Task: estimate the r²SCAN on r²SCAN+rVV10 geometries result for a C atom (in C3H9Si; bonded to 3 H and Si; C-Si 1.86 Å; one of 2 alike) of the adsorbed product of the step SiMe3(NMe2) → SiMe3* + NMe2* on pristine bixbyite-type In2O3(111) (surface coverage 0.56 nm⁻²) (remark: the product may have lower forms).
Answer: Bader atomic charge q(C) in the electronic ground state -0.78 e, final-state Bader charge of C, including the core-hole charge -1.43 e and adsorbate Bader electron gain in the core-hole state (overstates charge transfer) 0.10

Q: What does r²SCAN+rVV10 give for atomic O adsorbed on TiN(111), with a full layer of F in the places of the next N (coverage 1.08 per nm²) (remark: an idealized termination; a bond of the surface opens)?
A: The deformation energy of the substrate is 2.52 eV, the adsorbate-slab interaction energy, excluding deformation energies is -8.70 eV, the nonlocal dispersion component of E_ads is -0.14 eV, the ZPE change on adsorption is 0.08 eV and the highest normal-mode wavenumber of the adsorbate in the harmonic approximation is 588 cm-1.

Task: estimate the r²SCAN+SOC + Boltzmann transport with a constant mean free path result for LuNiB4 (Pbam, No. 55) (geometry optimized at the r²SCAN level, axis convention c < a < b) (remark: not checked against measurements).
Answer: [ρ(B) − ρ(0)]/ρ(0) (orbital, B ⊥ J, mean of three axes, Bλ = 100 T nm) 3.3 %, [ρ(B) − ρ(0)]/ρ(0) (orbital, B ⊥ J, mean of three axes, Bλ = 1000 T nm) 82 %, orbital Δρ/ρ (B ∥ I, three-axis average, Bℓ = 100 T nm) 1.1 % and orbital Δρ/ρ (B ∥ I, three-axis average, Bℓ = 1000 T nm) 15 %

Q: What does HSE06 give for a Sb dopant on a W site in tungstenite (tungsten disulfide) (P63/mmc, No. 194) (using elemental reference phases for the atomic chemical potentials) (remark: a hybrid suits this metal reservoir poorly; not checked against measurements)?
A: The energy of defect formation with the Fermi level at the gap centre is 5.58 eV, the thermodynamically stable charge state at E_F = E_VBM + E_g/2 is -1 e, the defect formation energy ΔH_D,q (q = 0, E_F = E_V) is 6.11 eV, the defect formation energy ΔH_D,q (q = -1, E_F = E_V) is 6.37 eV and the defect formation energy ΔH_D,q (q = -2, E_F = E_V) is 7.90 eV.

Q: What does HSE06 give for silicon dangling bond with two Si neighbors and one O neighbor, near the interface between Si(001) and SiO2 (d_int = 1.3 Å (in Si, from interface #1)) (remark: one site in one model; one charge is only metastable; this method failed its lab check)?
A: The vertical transition level relative to the Si valence band maximum, q = -1 → 0 is 0.73 eV, the Franck-Condon relaxation energy in charge state 0 after the vertical transition from -1 is 0.49 eV and the offset ΔQ of the potential energy minima in the configuration coordinate diagram, 0/-1 is 2.7 amu^½ Å.

Task: estimate the HSE06//r²SCAN+rVV10 result for the reaction OH(surface) + HF(g) → F(surface) + H2O(g) on hydroxylated monoclinic HfO2 (-111) slab, 2.3 terminal OH and 2.3 bridging OH per nm², 0.8 OH per nm² replaced by F (surface unit cell of 1.31 nm²) (remark: not checked against measurements).
Answer: mean reaction energy between zero coverage and this coverage -0.62 eV

Task: estimate the ωB97M-V/C-PCM//B3LYP-D4 result for the aqueous cleavage of the Ge-N bond of Ge(OH)3-NH2 (a cluster model of the oxidised surface of a nitride of Ge) by HF2⁻ (3 further explicit waters, etchant at 1 mol/L, associative path) (remark: this method missed its lab check).
Answer: relative free energy of the product complex (PC) at 25 °C, with the sum of the isolated reactants set to zero -19.5 kJ/mol

Task: estimate the scalar-relativistic r²SCAN result for the isolated neutral N–In diatomic system (lowest electronic state found, head-on collision, vs. center-of-mass energy) (remark: not checked against measurements).
Answer: minimum interatomic separation R_min in a collision at 1 eV 1.613 angstrom, minimum interatomic separation R_min in a collision at 3 eV 1.504 angstrom, minimum interatomic separation R_min in a collision at 10 eV 1.324 angstrom, minimum interatomic separation R_min in a collision at 30 eV 1.116 angstrom, minimum interatomic separation R_min in a collision at 100 eV 0.864 angstrom and minimum interatomic separation R_min in a collision at 300 eV 0.649 angstrom

Task: estimate the PBEsol result for pseudomorphic Hf on monolayer WSe2 (remark: the same calculation in r2SCAN+rVV10 missed its lab check on wetting).
Answer: formation energy per atom of monolayer 1 relative to the unstrained bulk metal (negative = wetting) 1.68 eV, film growth energy per atom for monolayer 2, referenced to the relaxed bulk metal -0.40 eV, film growth energy per atom for monolayer 3, referenced to the relaxed bulk metal 0.12 eV, energy per unit area to cover the bare substrate with one monolayer taken from the bulk metal 2.91 J/m2 and adsorption energy per atom of the first monolayer, free-atom reference (positive = exothermic) 5.38 eV

Q: What does B3LYP-D4/C-PCM with no outer waters give for the monoanion [Si(C2H3O2)2(OH)3]⁻ in water solution (trigonal bipyramidal, singlet, ligand bound by 2 carboxyl O; ligand, in any protonation state: acetate)?
A: The largest harmonic vibrational wave number ν̃ is 3818 cm-1.

Q: What does r²SCAN ΔSCF give for an O atom (of a hydroxyl; neighbours Zn at 2.15 Å (which has 3 O), In at 2.18 Å (6 O), In at 2.37 Å (5 O); H at 0.977 Å; 0.98 Å from the defect) at interstitial H (charge -1; as a hydroxyl; nearest metals Ga at 2.4 Å, In at 2.5 Å, Zn at 2.5 Å, In at 2.8 Å and In at 2.8 Å) in amorphous InGaZnO4 (cooled at 270 K/ps) (remark: a learned potential made the glass; metals trap two of the electrons, and in HSE06 such forms are almost never as stable as charge +1; includes a lasting rearrangement of the glass; without the cell's charged background, about 0.2 eV higher per unit of positive charge)?
A: The O 1s core-level shift (CLS) from the mean O binding energy in the pristine film is 0.96 eV.

Task: estimate the harmonic transition-state theory on rev-vdW-DF2 result for the elementary step MoBr* + H* → Mo* + HBr* on tetragonal MoSi2(112) with Si termination (remark: this method missed its lab check on barriers).
Answer: log₁₀(k_1/s⁻¹), forward step, per site with θ = 1 for each adsorbed reactant, T = 200 °C -13.9, log₁₀(k_1/s⁻¹), forward step, per site with θ = 1 for each adsorbed reactant, T = 300 °C -9.2, log₁₀(k_1/s⁻¹), forward step, per site with θ = 1 for each adsorbed reactant, T = 400 °C -5.9 and log10 k_b (s⁻¹ per site, unit coverages) at 300 °C 11.3

Task: estimate the PBE0-D3(BJ)//ωB97X-D3(BJ) result for the gas-phase dissociative ionization e⁻ + LaH(vinyl)2 → La(vinyl)2⁺ + H + 2 e⁻ (remark: not checked against measurements).
Answer: thermochemical reaction threshold ΔE(0 K) 7.64 eV

Task: estimate the HSE06 result for a vacancy of Ga next to interstitial H in zinc-blende GaP (F-43m) (in its lowest form at each charge) (remark: not checked against measurements).
Answer: lowest principal value of the elastic dipole tensor for q = -2, E_F = E_VBM (positive = expansive) -5.3 eV, elastic dipole tensor, middle principal component, q = -2, E_F at VBM, positive if the defect expands the lattice -2.9 eV and largest principal value of the elastic dipole tensor in charge state -2 with the Fermi level at the VBM (positive for lattice expansion) -2.9 eV

Task: estimate the r²SCAN with half a core hole result for an O atom (of a hydroxyl; neighbours Zn at 1.89 Å (which has 4 O), Zn at 1.93 Å (4 O); H at 0.977 Å; 0.98 Å from the defect) at interstitial H (charge +1; as a hydroxyl; nearest metals Zn at 2.4 Å, Zn at 2.5 Å, Zn at 2.6 Å, In at 2.8 Å and In at 3.6 Å) in a-In–Ga–Zn–O with cation ratio In:Ga:Zn = 4:2:3 (convolved with a 1 eV broadening function, energies calibrated on the observed peak of ZnO) (remark: not checked against measurements; a learned potential made the glass; includes a lasting rearrangement of the glass).
Answer: O K-edge absorption cross section at the 1st of 2 peaks 1.42 Mb and X-ray absorption cross-section σ at the 2nd of 2 O K-edge peaks 0.66 Mb

Q: What does ωB97M-V give for the gas-phase reaction TaHI4 → TaI3 + HI (remark: spin-contaminated)?
A: The absolute wavenumber of the transition state's imaginary normal mode is 102 cm-1, the transition-state Ta-H bond length (bond being broken) is 2.171 angstrom, the transition-state Ta-I bond length (bond being broken) is 3.722 angstrom and the d(I-H) of the forming bond in the transition state is 1.716 angstrom.